Computed values

Compound & Case & Functional & Remark & Result \\
\hline
amorphous SiO$_2$ surface with an OH density of 4.1 nm⁻² & MoCl5 adsorbed on a full inhibitor layer of trimethoxy(propyl)silane (bound by Si(nPr)(OMe)3 + H* → SiC5H13O2* + CH4O; 2.8 per nm²), supercell area of 1.45 nm² & transition-state theory on HSE06-D3(BJ)//r2SCAN+rVV10 & not checked against measurements; one patch of a glass that a learned potential made; the slab has a lower form; with estimated vibrations & decadic logarithm of the molecular desorption rate constant in s⁻¹ at 250 °C 11.9; decadic logarithm of the molecular desorption rate constant in s⁻¹ at 400 °C 13.0 \\
bare Ru(0001) & HfI4 adsorbed on a full inhibitor layer of pyridine (bound by pyridine → pyridine*; 2.5 per nm²), 1.57 nm² cell & transition-state theory on rev-vdW-DF2//r2SCAN+rVV10 & not checked against measurements; with estimated vibrations & decadic logarithm of the molecular desorption rate constant in s⁻¹ at 150 °C 12.2 \\
clean Cu(111) surface & inhibitor layer of 1,3-diisopropylimidazol-2-ylidene (bound by IiPr → IiPr*), 1.48 nm² supercell, coverage of 0.7 molecules/nm² & transition-state theory on optB88-vdW//r2SCAN+rVV10 & r2SCAN+rVV10 missed its lab check on layers' densities and losses & decadic logarithm of the molecular desorption rate constant in s⁻¹ at 150 °C -6.6; decadic logarithm of the molecular desorption rate constant in s⁻¹ at 250 °C -1.9; decadic logarithm of the molecular desorption rate constant in s⁻¹ at 350 °C 1.3; decadic logarithm of the molecular desorption rate constant in s⁻¹ at 450 °C 3.5 \\
clean W(110) surface & Mo(CO)6 adsorbed on a full inhibitor layer of 1,3-dimethylimidazol-2-ylidene (bound by IMe → C5H7N2* + ½ H2; 3.4 per nm²), supercell area of 1.48 nm² & transition-state theory on rev-vdW-DF2//r2SCAN+rVV10 & not checked against measurements; with estimated vibrations & decadic logarithm of the molecular desorption rate constant in s⁻¹ at 150 °C 12.4 \\